DFT results

TASK predicts that V_O defect in the interface region of a-SiO2 on a-InGaZnO4, interface model 2 (distance to interface 2 = 1.8 Å, in a-SiO2, nearest neighbors 1 × In, 1 × Si) (remark: one site in one model; a metastable level in HSE06; the same calculation in HSE06 missed its lab check) has a transition level above valence band of amorphous InGaZnO4 (+1/0) of 1.25 eV.